Calculated properties

Compound & System & Functional & Remark & Result \\
\hline
amorphous Al2O3 film between (0001)-oriented ruthenium electrodes & O atom (bonded to 3 Al at 1.78 to 1.97 Å and 1 Ru at 2.22 Å; 2.2 Å into the amorphous Al2O3 from the electrode's outer plane) in a stack & PBEsol ΔSCF on r²SCAN geometries & atoms' shifts narrowly missed their lab check; one small model of the interface; the stack has a lower, rebuilt form; the shift's zero is unsure by a few tenths of an eV & O 1s core-electron binding energy shift (ΔCEBE), zeroed at the mean for amorphous Al2O3 lying 3 to 5.5 Å from the metal -0.20 eV; O 1s binding energy shift due to initial-state effects, relative to the mean over O atoms in the amorphous Al2O3 lying 3 to 5.5 Å from the metal 0.70 eV; electronic relaxation contribution to the O 1s BE shift vs. the average over oxygen atoms 3 to 5.5 Å from the metal in amorphous Al2O3 -0.90 eV \\
amorphous In-Ga-Zn-O (In:Ga:Zn = 5:1:3) & O atom (of a hydroxyl; neighbours Zn at 2.02 Å (which has 4 O), In at 2.30 Å (5 O), In at 2.55 Å (6 O); H at 0.975 Å; 0.97 Å from the defect) at interstitial H (charge -1; as a hydroxyl; nearest metals Zn at 2.6 Å, In at 2.6 Å, Zn at 3.0 Å, In at 3.0 Å and In at 3.2 Å) & LAK ΔSCF on r²SCAN geometries & a learned potential made the glass; it may ionize in a larger cell; metals trap two of the electrons, and in HSE06 such forms are almost never as stable as charge +1; includes a lasting rearrangement of the glass; without the cell's charged background, about 0.2 eV higher per unit of positive charge & O 1s XPS binding energy shift vs. the mean over O atoms in the defect-free film 0.77 eV \\